NbS<sub>2</sub> (niobium(IV) sulfide), sheet; r2SCAN (remark: doubtful: it includes the strain energy of another functional's geometry); formation energy from the elements -1.21 eV/atom
Mg<sub>2</sub>TlInH<sub>6</sub> (P4/mmm), 2/2 superlattice; MACE-MPA-0 (machine-learned potential); formation energy from the elements 0.04 eV/atom
ZrWSn<sub>2</sub>Se<sub>4</sub>S<sub>4</sub> (P2), 2/2 superlattice; r2SCAN; formation energy from the elements -0.70 eV/atom
ScTaO4 (Cmmm); PBE; formation energy from the elements -3.14 eV/atom
BaCaZr<sub>2</sub>O<sub>6</sub> (Amm2); r2SCAN; formation energy from the elements -3.57 eV/atom
NbWTa<sub>2</sub>S<sub>3</sub>Te<sub>3</sub>Se<sub>2</sub> (P3m1), 1/1 superlattice; r2SCAN (remark: doubtful: it includes the strain energy of another functional's geometry); formation energy from the elements -0.71 eV/atom
CsSnBrCl<sub>2</sub> perovskite (P4/mmm); PET-MAD-S 1.6 (machine-learned potential); formation energy from the elements -1.59 eV/atom
ordered Hf<sub>0.5</sub>Ti<sub>0.5</sub>Si (P2<sub>1</sub>/m); PET-OMat-S (machine-learned potential); formation energy from the elements -0.78 eV/atom